With SevenNet-l3i5 (machine-learned potential), we obtain for Sc6AsN5 [P31m, #157] a formation enthalpy of -1.5 eV atom⁻¹. Calculations on Lu2NBi [P4/nmm, #129] with DFT-HSE06 yield a formation enthalpy of -1.4 eV atom⁻¹. With rev-vdW-DF2, we obtain for HfZr3Si2Ge2 [Pm] a formation enthalpy of -0.8 eV atom⁻¹. With vdW-DF-cx, we obtain for KRb2Ag3O6 [C2/m, #12] (C2/m ordered phase, 33% dissimilar pairs) (remark: doubtful: it includes the strain energy of another functional's geometry) a formation enthalpy of -0.8 eV atom⁻¹. With DFT-PBEsol, we obtain for Ru7Co [R-3m, #166] a formation enthalpy of 0.4 eV atom⁻¹. With PET-OMat-S (machine-learned potential), we obtain for VCo3Ge3Si [R3, #146] a formation enthalpy of -0.2 eV atom⁻¹. Calculations on C18H12Br4 [P-1, #2] with PET-MAD-S 1.6+D3(BJ) (machine-learned potential) yield a formation enthalpy of 0.0 eV atom⁻¹. With DFT-r2SCAN, we obtain for Zr2AuAl [I4/mmm, #139] a formation enthalpy of -0.5 eV atom⁻¹.